First-principles data

| Formula | Symmetry | Method | Remark | Hole eff. mass (directional harmonic avg.) [m_0] |
|---|---|---|---|---|
| Mg₂AuGaS₄ | I-42m, No. 121 | DFT (PBEsol) | - | 1.993 |
| LiYSSe | R3m, No. 160 | TPSS | - | 0.820 |
| BaPb₂O₃ | Imma, No. 74 | LAK | - | 0.749 |
| Hf₂Ir₂BiSb | P-4m2, No. 115 | SCAN+rVV10 | - | 0.181 |
| Ga₃BP₄ | R3m, No. 160 | EV93 | - | 0.260 |
| CsCu₂BiCl₆ | R-3, No. 148 | DFT-LDA | doubtful | 2.439 |
| Lu₂AlGaN₄ | C2/m, No. 12 | DFT (r2SCAN) | - | 0.474 |
| LaSb₂O₄I | P4/mmm, No. 123 | DFT-LDA | - | 0.718 |